Calculations on CoCl2(a) + H(a) → CoCl(a) + HCl(a) on CoSi2(111) (Si-terminated) with rev-vdW-DF2 (remark: the saddle is only one stage's, and another may be higher; DFT didn't follow the whole path) yield a TS Co···Cl distance (bond cleavage) of 2.92 Å, a r(Cl···H) of the newly forming bond in the transition structure of 1.32 Å, a ν_imag of the transition state (magnitude, slab frozen) of 44 1/cm, a net QTAIM charge on the adsorbate in the transition state of -0.59 e and a ΔZPE‡ (forward) of -0.01 eV.